First-principles data

Ga2AlN2As in P3m1, S on the As site (S_As) (next to 1 Al and 3 Ga), 12.5% S-doped by HISS -> near-Fermi-level density of states (DOS, window half-width ≈ 0.4 eV) 0.061 states/eV per atom
Pb3Sn2SeTe4 in I4/mmm by optB88-vdW -> theoretical smallest valence-to-conduction band gap at the same k-point 0.184 eV
(100)-oriented ScSbTe surface in I4/mmm, film thickness 8.3 Å by r²SCAN+D3(BJ) (remark: doubtful: the cell isn't fully relaxed) -> vacuum work function 4.33 eV
Hf2Fe2IrRhIn2 in P-4m2 by HSE06 -> mean atomic volume 15.9 Å³ per atom
Tl3BO3 in P63/m, neutral Tl-site vacancy (V_Tl), 28-atom supercell by DD-PBE0 (remark: doubtful) -> net μ_spin per cell 0.000 μB, maximum spin magnetic moment on a single atom 0.000 μB
MgLaNO in Pca21, Bi on the Mg site (Bi_Mg), 1 in every 8 substituted by GAM -> theoretical largest gap near EF 1.244 eV, theoretical gap between the highest occupied and lowest unoccupied levels 0.000 eV
Cd5S3Se2 in C2, neutral S interstitial, 30-atom cell, from the pure elements by LDA (remark: doubtful: it includes the strain energy of another functional's geometry) -> defect formation enthalpy ΔHf 1.10 eV
HgZn2STe2 in P3m1, neutral Hg-site vacancy (V_Hg), 24 atoms per supercell, pure elements as reference by PBEsol+D3(BJ) (remark: doubtful: it includes the strain energy of another functional's geometry) -> defect formation enthalpy ΔHf 1.00 eV
CsNa2TaS4 in I-42m, (100) surface, 14.4 Å film by LDA -> electron affinity χ 3.83 eV
Ta4Nb4Ru in I4/mmm by PBEsol -> formation enthalpy -0.10 eV per atom
(110)-oriented Ti8N3O2 surface in C2/m, film thickness 5.0 Å by PBEsol -> near-Fermi-level density of states (DOS, window half-width ≈ 0.2 eV) 0.937 states/eV per atom
TaMo3 in P4/nmm, W on the Ta site (W_Ta), 1 in every 8 substituted by r2SCAN -> cell parameter a 3.174 Å, lattice constant c 12.78 Å, average distance from the dopant site to its 8 nearest neighbors 2.765 Å, relative change in mean atomic volume -0.376 %
HgC4N2H4Br2 in C2/m, neutral H-site vacancy (V_H), 26-atom supercell by vdW-DF-cx -> net μ_spin per cell 1 μB, maximum spin magnetic moment on a single atom 0.388 μB
SiTe in Cmc21, nanosheet, 1-layer slab by rVV10 -> formation enthalpy 0.13 eV per atom
MnS2O6F2 in P-3 by rVV10 (remark: doubtful) -> average electron effective mass 8.70 m_0
wurtzite CdTe by Stillinger-Weber (force field) -> incompressibility 43 GPa; vs expt.: CdTe (zincblende, F-43m): bulk modulus 42 GPa
NaTaN2 in I-42d, Si substituting for N, 1 in 16 by r2SCAN -> substitutional energy 4.89 eV
ScCu2Al in Fm-3m by vdW-DF-cx -> near-Fermi-level density of states (DOS, window half-width ≈ 0.4 eV) 0.401 states/eV per atom
CoNi2Se4 in C2/m, (010) surface, 7.2 Å film by r2SCAN -> average nearest-neighbor distance ⟨dNN⟩ 2.291 Å, film thickness t from the outermost nuclear positions 5.751 Å, minimum interatomic distance 2.224 Å
Cu2GeSSe2 in Cmc21 by PET-OMat-S (machine-learned potential) -> mean atomic volume 21.0 Å³ per atom
(11-20)-oriented TlAsTe2 surface in R3m, film thickness 10.4 Å by BEEF-vdW -> theoretical band-gap energy 0.96 eV; vs expt.: bulk TlAsTe2 (amorphous): optical gap 0.62 eV (300 K)
Ti2Mo5CrN8 in P3m1 by PET-OMat-S (machine-learned potential) -> Voigt–Reuss–Hill shear modulus 185.1 GPa, polycrystalline Young's modulus (Hill) 463.0 GPa, c11 518.1 GPa, c12 175.7 GPa, c13 185.6 GPa, c33 679.5 GPa
vysotskite (PdS) in P42/m, Li substituting for Pd (site 3 of 3), 1 in 16 by r2SCAN -> substitutional energy -0.36 eV
BaPtO3 in C2/m by PBEsol -> mean atomic volume 15.1 Å³ per atom